bare Mo(110), surface Mo atom (bonded to 10 Mo, and to N of the adsorbate; 0.1 Å above the adsorbate-free surface's top heavy atom) beside intact adsorbed SiH2(NMe2)2, coverage 0.89 per nm² by r2SCAN on r2SCAN+rVV10 geometries → Q_Bader of Mo (ground state) 0.27 e, QTAIM charge of Mo in the presence of the core hole, including the hole's charge -0.19 e
ScAl [Pm-3m, No. 221], molybdenum diffusion via vacancies, Al-site substitutional–vacancy pair, vacancy also on the Al site by r²SCAN → Bader charge of Mo in the lowest-energy configuration -1.64 e, local magnetic moment on Mo in the most stable configuration 0 μ_B, relaxation volume in the lowest-energy state -3.1 Å3, shortest Mo–Sc interatomic distance in the most stable configuration 2.88 angstrom, shortest Mo–Al interatomic distance in the most stable configuration 3.27 angstrom